We ran PBEsol on HSE06 geometries on the fluorine–nitrogen complex (F_O–N_O) in InGaZnO4 (No. 10) (Ga and Zn ordered in rows, charge +1, spin 1/2, on the O site with 2 Ga and 2 Zn at a mean 2.03 Å and the O site with 3 In and 1 Zn at a mean 2.12 Å, about Cs symmetry, nucleus: Zn with 3 O at 1.94 to 2.15 Å, 1 N at 1.95 Å and 1 F at 2.20 Å, 1.95 Å from the atom with the most spin) (remark: the isotropic part lacks core polarization) and found that its isotropic hyperfine coupling constant of ⁶⁷Zn is -26.2 MHz and its ⁶⁷Zn dipolar hyperfine coupling T (A∥ = a_iso + 2T) is -2.02 MHz.
When a selenium-for-oxygen substitution in wurtzite ZnO (charge +1, spin 1/2, about C1 symmetry, nucleus: Zn with 3 O at 1.92 to 1.93 Å and 1 Se at 2.49 Å, 2.49 Å from the atom with the most spin) is calculated with DD-PBE0 on HSE06 geometries (remark: the isotropic part lacks core polarization), the isotropic hyperfine coupling constant of ⁶⁷Zn is -40.0 MHz and the ⁶⁷Zn dipolar hyperfine coupling T (A∥ = a_iso + 2T) is 7.48 MHz.